First-principles data

AgBiS₂ (C2/m, #12) was studied in DFT (r2SCAN), where its net magnetization equals 0.00 μB/atom.
Ca2FeN2 (C2/m) was studied in DFT (r2SCAN), where its net magnetization equals 0.00 μB/atom.
Within DFT (r2SCAN), RbNbS₃ (Cmc2₁, #36) is found to have a net magnetization of 0.00 μB/atom.
Li3MgPd2Si2 (P-4m2) was studied in DFT (r2SCAN), where its net magnetization equals 0.00 μB/atom.
Within r2SCAN+D4, HgI₂ (Pna2₁, #33) is found to have a net magnetization of 0.00 μB/atom.
Within DFT (r2SCAN), CaHg₅Zn₂ (Immm, #71) is found to have a net magnetization of 0.00 μB/atom.
Within hybrid DFT (HSE06), CuGaS2 (Cm) is found to have a net magnetization of 0.00 μB/atom.
Within vdW-DF-cx, 1T-TaS₂ (P3̄m1, #164) is found to have a net magnetization of 0.00 μB/atom.
Within DFT (r2SCAN), NaVO3 (Ama2) is found to have a net magnetization of 0.00 μB/atom.
Within HSE06+D3, wurtzite CdS (P63mc) is found to have a net magnetization of 0.00 μB/atom.
Within DFT (r2SCAN), CdSiSe₂S (C222₁, #20) is found to have a net magnetization of 0.00 μB/atom.
Within DFT (r2SCAN), MgZnSi2O6 (Pbca) is found to have a net magnetization of 0.00 μB/atom.
Within DFT (r2SCAN), K₂BiScTe₄ (P2/m, #10) is found to have a net magnetization of 0.00 μB/atom.
Within r2SCAN+rVV10, ThCr2Si2-type BaRu₂As₂ is found to have a net magnetization of 0.00 μB/atom.
Within hybrid DFT (HSE06), SrCaCdBiAs (Cmc2₁, #36) is found to have a net magnetization of 0.00 μB/atom.
TbScS₃ (Pnma, #62) was studied in DFT (r2SCAN) (remark: 4f moments left out), where its net magnetization equals 0.00 μB/atom.